DFT results

| crystal | case | method | remark | result |
|---|---|---|---|---|
| MoCl on Si-terminated Mo<sub>5</sub>Si<sub>3</sub>(110) | - | rev-vdW-DF2 | - | sum of net atomic Bader charges over the adsorbate -0.01 e; adsorption-induced work function change at a coverage of one adsorbate per 1.01 nm² 0.37 eV; highest harmonic vibrational frequency of the adsorbate 399 cm⁻¹ |
| AlCl3 bound to hydroxylated bixbyite-phase Y2O3(111), areal density of bridging OH 3.1/nm² | associative (non-dissociative) adsorption at 0.52 nm⁻² | r2SCAN+rVV10 | - | adsorbate charge state from Bader charge analysis (net charge, electron gain negative) -0.03 e; adsorption-induced vacuum level shift 0.80 eV |
| H<sub>2</sub>O* on O-precovered Mo(110), 15.2 O nm⁻² | 1.12 nm² of surface per periodic cell | rev-vdW-DF2 | the surface itself rearranges | sum of net atomic Bader charges over the adsorbate 0.12 e; ΔWF on adsorption -0.81 eV; highest harmonic vibrational frequency of the adsorbate 3666 cm⁻¹ |
| Al(acac)3 adsorbed on α-cristobalite SiO2(101) with 4.9 single silanols per nm² | molecularly adsorbed at 0.61 per nm² | r2SCAN+rVV10 | - | adsorbate charge state from Bader charge analysis (net charge, electron gain negative) 0.07 e; adsorption-induced vacuum level shift -0.83 eV |
| CH<sub>2</sub>CCCH adsorbate on Rh(211) | - | rev-vdW-DF2 | - | sum of net atomic Bader charges over the adsorbate -0.52 e; adsorption-induced work function change at a coverage of one adsorbate per 1.07 nm² -0.36 eV; highest harmonic vibrational frequency of the adsorbate 3041 cm⁻¹ |
| Ti(OiPr)4 adsorbed on hydroxylated α-Al2O3(0001), with 15.3 bridging OH per nm² | coverage 0.73 per nm², intact | r2SCAN+rVV10 | - | adsorbate charge state from Bader charge analysis (net charge, electron gain negative) 0.02 e; adsorption-induced vacuum level shift -0.35 eV |
| SiCl2N(CH3)2 adsorbed on Si-terminated PtSi(011) (axes b < a < c) | - | rev-vdW-DF2 | - | sum of net atomic Bader charges over the adsorbate -0.42 e; adsorption-induced work function change at a coverage of one adsorbate per 1.58 nm² -0.52 eV; highest harmonic vibrational frequency of the adsorbate 3053 cm⁻¹ |
| AlI<sub>4</sub>/Al<sub>3</sub>Sc(111) with mixed Al/Sc termination | - | rev-vdW-DF2 | some starts fell apart, so it may be short-lived | sum of net atomic Bader charges over the adsorbate -0.72 e; adsorption-induced work function change at a coverage of one adsorbate per 1.16 nm² 0.43 eV; highest harmonic vibrational frequency of the adsorbate 360 cm⁻¹ |